First-principles data

We ran r2SCAN on an isolated [2-1-10] wire in vacuum, 0.83 nm in diameter, of TaSi2 (tantalum silicide) (P6222, hexagonal) (18 atoms/cell, cell formula Ta6Si12) (remark: partly reconstructed from the ideal cut) and found that its mean change in bond length on relaxing from the ideal cut is -1.9 % and its largest distance between nuclei across the wire is 7.2 Å.